Computed values

We ran HSE on Y2AsSb (P63/mmc) and found that its calculated bandgap energy is 0.00 eV.

We ran HSE12 on a (11-20)-oriented surface of ordered Cd0.8Hg0.2S0.4Se0.6 (R3m) (6.4 Å film) and found that its calculated bandgap energy is 2.51 eV.

When a substitutional lead impurity at the barium site (12-fold site) in BaHf2O5 (C2/m) (1 in 6) is calculated with r²SCAN, the ΔE_sub is 4.54 eV.

We ran rev-vdW-DF2 on a neutral lithium interstitial defect in Al4N2PAs (P3m1) (32-atom cell, from the pure elements) (remark: doubtful: it includes the strain energy of another functional's geometry) and found that its energy of formation is 0.70 eV.

We ran DFT-LDA on Y substituting for Mo in MoO3-II (P21/m) (1 in 8) (remark: doubtful: it includes the strain energy of another functional's geometry) and found that its ΔE_sub is 2.14 eV.

We ran LAK on a neutral oxygen interstitial defect in YAl6 (P4/nbm) (28-atom cell) and found that its mean density of states in a window of roughly ±0.4 eV centred on EF is 0.248 states/eV per atom.

We ran r²SCAN on a substitutional silver impurity at the mercury site (site 3 of 5) in Hg5ZnTe6 (P3m1) (1 in 15) and found that its a-axis lattice constant is 4.578 Å, its unit-cell parameter c is 22.45 Å, its average distance from the impurity site to the 4 nearest atoms is 2.750 Å and its relative change in mean atomic volume is -1.104 %.

When a substitutional titanium impurity at the indium site (next to 4 P) in ordered In0.8Al0.2P0.6Sb0.4 (I-4m2) (1 in 12) is calculated with r²SCAN, the ΔE_sub is -0.15 eV.

When Ti5MnPt6 (Immm) is calculated with GGA-PBEsol, the calculated bandgap energy is 0.00 eV.

We ran GGA-PBEsol on Cu substituting for Mg in BaMg2FeH8 (P-3m1) (1 in 6) and found that its calculated largest spacing between adjacent energy levels near the Fermi level is 1.060 eV and its calculated occupied-unoccupied gap is 0.063 eV.

We ran MACE-MPA-0 (machine-learned potential) on a neutral missing scandium atom (next to 5 Ga and 2 Ge) in Sc4Ga3Ge (Pmm2) (32-atom cell, from the pure elements) and found that its energy of formation is 2.67 eV.

We ran vdW-DF2 on a neutral nitrogen interstitial defect in Sr3PtSn3 (P-1) (28-atom cell, from the pure elements) (remark: doubtful: it includes the strain energy of another functional's geometry) and found that its energy of formation is 0.16 eV.

When SrMg2Rh (Cmcm) is calculated with SG4, the mean density of states in a window of roughly ±0.4 eV centred on EF is 0.518 states/eV per atom.

When a substitutional selenium impurity at the antimony site (site 5 of 5) in Ga5AlPSb5 (P1) (1 in 10) is calculated with r2SCAN+SOC (remark: doubtful: it includes the strain energy of another functional's geometry), the ΔE_sub is -0.32 eV.

We ran PET-MAD-S 1.6 (machine-learned potential) on the (100) surface of Cs2PbF2Cl2 (I4/mmm) (9.7 Å film) and found that its surface energy σ is 0.21 J/m2.

When Sr3EuMg4Bi8 (Amm2) is calculated with HSE, the net spin moment is 0.44 μ_B/atom.

We ran r2SCAN+D3(BJ) on an atomically thin sheet of GaSe2 (P-1) (4 layers) and found that its electron effective mass m* is 0.29 m0.

We ran AM05 on a (100)-oriented surface of La3SnSb2 (Immm) (9.0 Å film) and found that its mean density of states in a window of roughly ±0.2 eV centred on EF is 0.410 states/eV per atom.

When a neutral missing niobium atom in Zr2NbCN2 (I4/mmm) (30-atom cell) is calculated with r2SCAN+SOC, the mean density of states in a window of roughly ±0.4 eV centred on EF is 0.211 states/eV per atom.

When a (001)-oriented surface of CsAlSe2 (C2/c) (22.2 Å film) is calculated with HSEsol, the calculated lowest direct band-gap energy E_dir is 3.454 eV.

We ran GGA-PBEsol on Ca2Pt3Cu (R-3m) and found that its average volume per atom is 17.7 Å³/atom.

When the (100) surface of MgMnBi2S4Br2 (C2/m) (12.5 Å film) is calculated with HSE (remark: not the ground state), the average nearest-neighbour interatomic distance is 2.548 Å, the slab thickness d between the centres of the outermost atoms is 11.10 Å and the shortest interatomic distance is 2.460 Å.

We ran r2SCAN+SOC on a substitutional lithium impurity at the magnesium site in BaMgAg (Pnma) (1 in 8) and found that its mean density of states in a window of roughly ±0.4 eV centred on EF is 0.654 states/eV per atom.

When Ba2Sr4Te5S (P-1) is calculated with MACE-MPA-0 (machine-learned potential), the average volume per atom is 38.4 Å³/atom.